{"formula": "OH-terminated α-cristobalite SiO₂(101) with 4.9 single Si-OH groups per nm²", "case": "band of the Hf-O stretch of OH bonded to Hf and In (one mode per cell) at the reacting site after the step Hf-O-H* + InMe3 → Hf-O-InMe2* + CH4 (earlier: HfCl4 binds at O-H and loses Cl as HCl, then H2O replaces the grafted group's Cl with OH, releasing HCl (three times)), 1.6 nm² cell", "xc": "r²SCAN+rVV10", "remark": "the product may have lower forms", "mean bond length ⟨r⟩ of the stretching bonds [Å]": 2.025, "bond-projected interatomic force constant in Cartesian coordinates [eV/Å²]": 14.6}